In-Ga-Zn oxide (amorphous, 1:1:2 metal atomic ratio), O atom (bonded to 4 In; 2.95 Å from the defect) at an O vacancy with one H 4.3 Å away (charge -1; as H on metal; the missing O was bonded to 2 In and 2 Zn; the metals nearest to the vacant site are In at 1.7 Å, Zn at 1.9 Å, Zn at 2.0 Å, Zn at 2.6 Å and Zn at 3.3 Å); r2SCAN meta-GGA (remark: not checked against measurements; a learned potential made the glass; it may ionize in a larger cell; metals trap two of the electrons, and in HSE06 such forms are almost never as stable as charge +1; includes a lasting rearrangement of the glass; without the cell's charged background, about 0.2 eV higher per unit of positive charge; with the core hole its sign may differ); O 1s binding energy shift in the initial-state approximation, relative to the O mean in the pristine film 0.02 eV; defect-induced initial-state shift in the O 1s binding energy of the same atom -0.11 eV
[Ge(C4H5O5)(OH)3] (solvent: water), trigonal bipyramidal, singlet, ligand bound by 1 alcohol O and 1 carboxyl O, protonated at carboxyl O ×2; ligand, in any protonation state: L-malate; B3LYP-D4/C-PCM with 12 explicit outer waters; mean d(Ge–O_alcohol) 1.814 Å; ⟨r(Ge–O_carboxyl)⟩ 2.160 Å; mean Ge–O(hydroxo) distance 1.799 Å; number of hydrogen bonds donated to outer-sphere water molecules 4; no. of H-bonds accepted from outer H₂O 8
amorphous WO3 network, reaction W-O + NH3 → W-NH2 + H-O of one molecule with one W-O bond, at a typical W–O–W linkage of 109°, breaking bond 1.93 Å, target W bonded to 6 O, leaving O to 2 W; r²SCAN+rVV10 (remark: this method missed its lab check on reaction energies; a learned potential made the glass; its cells are open ones, with large voids; the search is unsure in glasses with a metal; the attacked bond doesn't fully break); E(product) − E(empty glass) − E(free molecule) 0.01 eV
SiH3(NMe2) adsorbed on TiN(111), with a full layer of F in the places of the next N, molecular adsorbate, areal density 1.08 nm⁻²; r²SCAN+rVV10 (remark: an idealized termination); closest nonbonded contact between adsorbate N and surface Ti 3.80 Å
In-Ga-Zn oxide (amorphous, 3:1:1 metal atomic ratio), Zn atom (bonded to 4 O; 3.67 Å from the defect) at an O vacancy (charge 0; the missing O was bonded to 3 In; nearest metals In at 1.7 Å, In at 1.9 Å, In at 2.0 Å, In at 3.6 Å and Zn at 3.7 Å); r2SCAN meta-GGA (remark: not checked against measurements; a learned potential made the glass; with the core hole its sign may differ); Zn 1s binding energy shift in the initial-state approximation, relative to the Zn mean in the pristine film 0.22 eV; defect-induced initial-state shift in the Zn 1s binding energy of the same atom 0.07 eV
the gas-phase dissociative ionization e⁻ + W(CO)5(SMe2) → W(CO)4(SMe2) + CO⁺ + 2 e⁻; ωB97M-V//ωB97X-D3(BJ) (remark: not checked against measurements); thermochemical threshold Eth(0 K) 15.95 eV
amorphous form of In2O3, O atom (bonded to 4 In; 3.86 Å from the defect) at interstitial H (charge +1; as a hydroxyl; nearest metals In at 2.4 Å, In at 2.4 Å, In at 2.5 Å, In at 2.7 Å and In at 3.5 Å); r2SCAN meta-GGA (remark: not checked against measurements; a learned potential made the glass; the structure isn't a minimum in HSE06; without the cell's charged background, about 0.2 eV higher per unit of positive charge; with the core hole its sign may differ); O 1s binding energy shift in the initial-state approximation, relative to the O mean in the pristine film 0.12 eV; defect-induced initial-state shift in the O 1s binding energy of the same atom 0.26 eV
the aqueous cleavage of the Hf-O bond of Hf(OH)3-OY(OH)2(H2O) (a cluster model of doped or mixed HfO2) by HF with H3O⁺, 3 further explicit waters, etchant at 1 mol/L, its parts already together, a path on which the metal first binds the new group; r²SCAN-D4/SMD//B3LYP-D4 (remark: this method missed its lab check; includes the metal's uptake of water; the metal may hold too few waters; forms with a further bridge, which can be much lower, were left out); ΔGRC relative to isolated reactants (T = 25 °C) -198.1 kJ mol⁻¹; relative Gibbs energy of the post-reaction complex (25 °C, separated reactants as zero) -198.4 kJ mol⁻¹
CaF2 (Fm-3m), V(Ca)-mediated Sc(Ca) diffusion, path: the lowest for long-range travel, charge -1; HSE06 hybrid DFT (remark: not checked against measurements); lowest eigenvalue of the saddle-point elastic dipole tensor relative to the orientation-averaged ground state (positive for lattice expansion) 7.1 eV; second-largest eigenvalue of the migration dipole tensor P_sad − ⟨Pgs⟩, ground state averaged over its orientations, positive sign for dilation 14.1 eV; largest eigenvalue of ΔPij = Pij(saddle) − ⟨Pij(ground state)⟩ averaged over orientations (positive for lattice expansion) 15.0 eV
C (Fd-3m), Ir(C) defect, total spin moment of 0 μB in the +1 charge state and 1 μB in the 0 charge state; HSE06 hybrid DFT (remark: such energies were too low in their lab check); photon energy of vertical emission on electron capture at charge +1, if radiative 1.88 eV; vertical optical transition energy for electron ionization at q = 0 2.49 eV; vertical emission energy for radiative capture of a hole by the defect in charge state 0 2.80 eV; vertical absorption energy for exciting a valence band electron to the defect at charge +1 3.41 eV
amorphous In-Zn oxide (In:Zn = 1:5), Zn atom (bonded to 5 O; 2.81 Å from the defect) at interstitial H (charge +1; as a hydroxyl; nearest metals Zn at 2.3 Å, Zn at 2.4 Å, Zn at 2.5 Å, Zn at 2.5 Å and Zn at 2.8 Å); HSE06 on r²SCAN geometries (remark: such values missed their lab check; a learned potential made the glass); ⁶⁷Zn C_Q 16.9 MHz
VN (P-6m2), solute Pt atoms, chemical potentials bounded by the elemental phases or spontaneous vacancy formation, competing compounds not considered; RPBE on r²SCAN geometries (remark: not checked against measurements); V-rich equilibrium activation enthalpy of interstitial diffusion, with its most stable site as the zero of energy 8.29 eV; N-rich equilibrium activation enthalpy of interstitial diffusion, with its most stable site as the zero of energy 10.24 eV
NH-decorated O vacancy near the interface of amorphous Al2O3 on a β-Ga2O3(-201) substrate, 1.1 angstroms inside the Al2O3 (amorphous) from interface 1; HISS (remark: one site in one model; a metastable level in HSE06; the passivant doesn't stay bonded at the defect; the same calculation in HSE06 missed its lab check); (+1/0) charge transition level above the VBM of β-Ga2O3 2.18 eV
Fe (Im-3m), B hopping between interstitial positions, FM, p(B2H6) = p(H2) = 1 bar, dilute limit assumed, compound formation neglected; RPBE + harmonic transition-state theory (remark: this method missed its lab check on diffusivities); common logarithm of the permeability coefficient in atoms per metre per second at 100 °C 9.5
a Si dangling bond (backed by one Ge, one O and one Si) near the interface of HfO2/SiO2 on Si0.5Ge0.5(001) strained to Si, 0.7 Å into the Si0.5Ge0.5 from interface 1, the upper (001) face of Si0.5Ge0.5 against SiO2, total charge 0, reaction: among the atoms of Si• + H2S, a step that breaks Ge-Si, Hf-S and S-H and forms Si-H and Si-S; r2SCAN meta-GGA (remark: one path at one site in one model; a more direct path may be much lower; only H's modes are counted, with one too many at the saddle; not checked against measurements); zero-point energy correction to the forward activation energy, with hydrogen -0.102 eV; zero-point energy contribution to the forward reaction barrier for deuterium -0.072 eV; zero-point shift of the backward barrier, protium -0.085 eV; ZPE(transition state) − ZPE(final state) for deuterium -0.060 eV; ZPE correction to the reaction energy (H) -0.017 eV; ΔE_ZPE (reaction, D) -0.012 eV
ScAl7N8 (Cm), vanadium (V, which isn't a vacancy) on Al's site, an ordered alloy, on the 2a site with 4 N neighbours at a mean 1.91 Å, in the growth that favours it most, with chemical potentials relative to the elements of -0.57 eV for V and -1.12 eV for Al; r²SCAN with HSE06 band edges (remark: the host itself is unstable; the chemical potentials are unsure; not checked against measurements); E_form at the VBM (q = +2) -3.37 eV; E_form at the VBM (q = +1) -1.55 eV; E_form at the VBM (q = 0) 1.21 eV; E_form at the VBM (q = -1) 5.55 eV; E_form at the VBM (q = -2) 10.70 eV; defect formation enthalpy with the Fermi energy at midgap 1.12 eV